First-principles data

| formula | symmetry | case | method | remark | result | experiment |
|---|---|---|---|---|---|---|
| MgZnO2 | P4/mmm | +3% biaxial strain in the (001) plane, other dimensions held | vdW-DF-cx | - | min. optical phonon freq. at Γ (imag. as negative) 135.5 cm-1 | - |
| intermetallic BaLaAg₁₀ | Pmmm | - | PET-MAD-S 1.6 (machine-learned potential) | - | min. optical phonon freq. at Γ (imag. as negative) 38.87 cm-1 | - |
| ZrGeO4 | P-4m2 | - | MACE-MPA-0 (machine-learned potential) | - | min. optical phonon freq. at Γ (imag. as negative) -69.07 cm-1 | - |
| intermetallic NbGa₃ | I4/mmm | at 5 GPa | MACE-MPA-0 (machine-learned potential) | - | min. optical phonon freq. at Γ (imag. as negative) 98.36 cm-1 | - |
| GaIn₃Te₂Se₂ | P3m1 | -3% uniaxial strain along [1-100] | r2SCAN+rVV10 | - | min. optical phonon freq. at Γ (imag. as negative) 14.96 cm-1 | - |
| tungsten boride WB₂ | P6/mmm | on the lattice of MgB2 | MACE-MPA-0 (machine-learned potential) | - | min. optical phonon freq. at Γ (imag. as negative) 125.4 cm-1 | - |
| barium calcium tungsten oxide Ba₂CaWO₆ | I4/m | - | DFT-PBE | - | min. optical phonon freq. at Γ (imag. as negative) 23.37 cm-1; average ε∞ 4.472; static refractive index n(0) averaged over directions 2.115; birefringence (ne − no) 0.016 | - |
| CrB-type ScSi | - | - | SevenNet-0 (machine-learned potential) | - | min. optical phonon freq. at Γ (imag. as negative) 76.29 cm-1 | - |
| Zr3TiO8 | I-42m | - | DFT-PBEsol | - | min. optical phonon freq. at Γ (imag. as negative) 97.84 cm-1; average ε∞ 5.796 | - |
| Si₂N₂O | Cmc2₁ | +3% biaxial strain in the (100) plane, other dimensions held | DFT-PBEsol | - | min. optical phonon freq. at Γ (imag. as negative) 157.4 cm-1; average ε∞ 3.401; static refractive index n(0) averaged over directions 1.844 | unstrained Si2N2O (sinoite, Cmc21): refractive index 1.855 (at 589 nm, middle principal value) |
| scandium iron sulfide ScFeS₃ | Pm3̄m | - | SevenNet-0 (machine-learned potential) | - | min. optical phonon freq. at Γ (imag. as negative) -170.3 cm-1 | - |
| intermetallic Co₅Ru₃ | P6̄m2 | - | PET-OMat-S (machine-learned potential) | - | min. optical phonon freq. at Γ (imag. as negative) 56.72 cm-1 | - |
| intermetallic MnRh₂Sn | Fm3̄m | on the lattice of MnRh2Ge | DFT-PBEsol | - | min. optical phonon freq. at Γ (imag. as negative) 200.4 cm-1 | - |
| CoNiTe2 | P-3m1 | +2% uniaxial strain along [0001] | SevenNet-l3i5 (machine-learned potential) | - | min. optical phonon freq. at Γ (imag. as negative) 22.05 cm-1 | - |
| scandium gallium aluminum nitride ScGaAl₂N₄ | P4mm | -2% uniaxial strain along [100] | DFT-PBE | - | min. optical phonon freq. at Γ (imag. as negative) 148.9 cm-1 | - |
| PbHfSrBaO₆ | Pmm2 | - | DFT-r2SCAN | doubtful | min. optical phonon freq. at Γ (imag. as negative) -119.4 cm-1 | - |